DFT results

Q: What does r2SCAN+rVV10 give for the reaction Si-O + HBr → Si-Br + H-O of one molecule with one Si-O bond in vitreous Hf2Si2O5N2 (at one 1.64 Å bond picked for a low transition state, with the attacked Si bonded to 4 O, and the leaving O to 2 Si at an angle of 135° to the bond) (remark: this method missed its lab check on reaction energies; a learned potential made the glass; other bonds change too; the search is unsure in glasses with a metal; the molecule splits at another bond first)?
A: The Gibbs energy of reaction ΔrG (25 °C, all partial pressures 1 bar) is 1.53 eV, the Gibbs energy of reaction ΔrG (400 °C, all partial pressures 1 bar) is 2.10 eV and the Gibbs energy of reaction ΔrG (900 °C, all partial pressures 1 bar) is 2.84 eV.

Task: estimate the r2SCAN+rVV10 result for the reaction Sr-O + H2 → Sr-H + H-O of one molecule with one Sr-O bond in amorphous SrTiO3 (at one 2.59 Å bond picked as typical, with the attacked Sr bonded to 7 O, and the leaving O to 1 Ti and 3 Sr at angles of 89°, 97° and 110° to the bond) (remark: this method missed its lab check on reaction energies; a learned potential made the glass; other bonds change too; the search is unsure in glasses with a metal; reducing the cations instead may be far more favourable; the attacked bond doesn't fully break).
Answer: Gibbs energy of reaction ΔrG (25 °C, all partial pressures 1 bar) 1.73 eV, Gibbs energy of reaction ΔrG (400 °C, all partial pressures 1 bar) 2.24 eV and Gibbs energy of reaction ΔrG (900 °C, all partial pressures 1 bar) 2.92 eV

Task: estimate the r2SCAN+rVV10 result for the reaction Si-CH3 + HBr → Si-Br + CH4 of one molecule with one Si-CH3 bond in porous OSG (SiCOH) with CH3/Si = 2/3 (Si27C18O45H54 cell) (at one 1.84 Å bond picked as typical, with the attacked Si bonded to 3 O and 1 C, and the leaving C to 3 H and 1 Si at angles of 110°, 111° and 111° to the bond) (remark: this method missed its lab check on reaction energies; the glass is a bond-switching model).
Answer: reaction free energy (25 °C, 1 bar of each gas, by-product in the gas phase) -0.86 eV, reaction free energy (400 °C, 1 bar of each gas, by-product in the gas phase) -0.81 eV and reaction free energy (900 °C, 1 bar of each gas, by-product in the gas phase) -0.72 eV

Q: What does r2SCAN+rVV10 give for the reaction Ge-Ge + H2S → Ge-SH + H-Ge of one molecule with one Ge-Ge bond in vitreous GeSe (at one 2.5 Å bond picked for a low product and as typical, with the attacked Ge bonded to 3 Se and 1 Ge, and the leaving Ge to 4 Ge at angles of 82°, 107° and 112° to the bond) (remark: this method missed its lab check on reaction energies; a learned potential made the glass)?
A: The Gibbs energy of reaction ΔrG (25 °C, all partial pressures 1 bar) is 0.92 eV, the Gibbs energy of reaction ΔrG (400 °C, all partial pressures 1 bar) is 1.56 eV and the Gibbs energy of reaction ΔrG (900 °C, all partial pressures 1 bar) is 2.35 eV.

Q: What does r2SCAN+rVV10 give for the reaction Si-C + HCl → Si-Cl + H-C of one molecule with one Si-C bond in amorphous silicon oxycarbide with 9% C and no H (modelled as Si42C10O64) (at one 1.97 Å bond picked for a low transition state, with the attacked Si bonded to 2 O and 2 C, and the leaving C to 4 Si at angles of 84°, 104° and 129° to the bond) (remark: this method missed its lab check on reaction energies; the glass is a bond-switching model)?
A: The Gibbs energy of reaction ΔrG (25 °C, all partial pressures 1 bar) is 0.87 eV, the Gibbs energy of reaction ΔrG (400 °C, all partial pressures 1 bar) is 1.49 eV and the Gibbs energy of reaction ΔrG (900 °C, all partial pressures 1 bar) is 2.29 eV.

Task: estimate the r2SCAN+rVV10 result for the reaction Ga-O + H2S → Ga-SH + H-O of one molecule with one Ga-O bond in vitreous Ga2O3 (at one 1.79 Å bond picked for a low transition state and for a low product, with the attacked Ga bonded to 4 O, and the leaving O to 2 Ga at an angle of 103° to the bond) (remark: this method missed its lab check on reaction energies; a learned potential made the glass; other bonds change too; the search is unsure in glasses with a metal; the molecule falls apart with next to no barrier; the attacked bond doesn't fully break).
Answer: Gibbs energy of reaction ΔrG (25 °C, all partial pressures 1 bar) -0.48 eV, Gibbs energy of reaction ΔrG (400 °C, all partial pressures 1 bar) 0.13 eV and Gibbs energy of reaction ΔrG (900 °C, all partial pressures 1 bar) 0.91 eV

Task: estimate the r2SCAN+rVV10 result for the reaction Si-Si + H2 → Si-H + H-Si of one molecule with one Si-Si bond in SiOₓ glass (x = 1.5, simulated as Si44O66) (at one 2.34 Å bond picked as typical, with the attacked Si bonded to 2 O and 2 Si, and the leaving Si to 4 Si at angles of 96°, 97° and 104° to the bond) (remark: this method missed its lab check on reaction energies; the glass is a bond-switching model).
Answer: Gibbs energy of reaction ΔrG (25 °C, all partial pressures 1 bar) 0.99 eV, Gibbs energy of reaction ΔrG (400 °C, all partial pressures 1 bar) 1.48 eV and Gibbs energy of reaction ΔrG (900 °C, all partial pressures 1 bar) 2.14 eV

Q: What does r2SCAN+rVV10 give for the reaction B-N + HCl → B-Cl + H-N of one molecule with one B-N bond in sp²-bonded amorphous BN (at one 1.51 Å bond picked for a low product, with the attacked B bonded to 3 N, and the leaving N to 3 B at angles of 105° and 135° to the bond) (remark: this method missed its lab check on reaction energies; the glass is a bond-switching model; the molecule splits at another bond first)?
A: The Gibbs energy of reaction ΔrG (25 °C, all partial pressures 1 bar) is -1.89 eV, the Gibbs energy of reaction ΔrG (400 °C, all partial pressures 1 bar) is -1.28 eV and the Gibbs energy of reaction ΔrG (900 °C, all partial pressures 1 bar) is -0.49 eV.